DFT results

crystal & space group & system & method & remark & workfunction [eV] \\
\hline
Al₃ZnCo₂(110) slab & P4/mmm & 6.1 Å thick & r2SCAN & - & 4.63 \\
Ag₃Pd₅(110) slab & Fmmm & 6.8 Å thick & PBEsol & - & 5.12 \\
Ni₃Sr₂(110) slab & Cmce & 4.5 Å thick & rev-vdW-DF2 & - & 2.28 \\
In3SeF7 & - & neutral F vacancy (site 1 of 3) in a sheet, 33-atom cell & r2SCAN+D3(BJ)-ATM & doubtful & 4.32 \\
MoZrO₄(100) slab & Cmmm & 6.7 Å thick & PBEsol & - & 4.63 \\
ZnRh₂Sr & - & (11-20) film, thickness t ≈ 11 Å (ordered-cell indices), Ru substitution at the outermost Rh sites & r2SCAN & - & 3.82 \\
Au2Sb & P63/mmc & (0001) surface, 4.3 Å film & r2SCAN & - & 4.71 \\
SnAuHf₄N₂(11-20) slab & P-6m2 & 4.8 Å thick & HSE06 & - & 3.52 \\
Au₄PdSc(010) slab & C2/m & 12.9 Å thick & r2SCAN+D3(BJ)-ATM & - & 4.79 \\
RuB(110) slab & I4₁md & 4.0 Å thick & PBEsol & - & 5.01 \\
ReMn₃O₆(010) slab & P2₁/c & 5.2 Å thick & PBEsol & not the ground state & 4.68 \\
Ru₂Mo & - & (0001) film, ≈13 Å thick, Ru → Ni substitution at the outermost Ru sites & PBEsol+SOC & - & 4.35 \\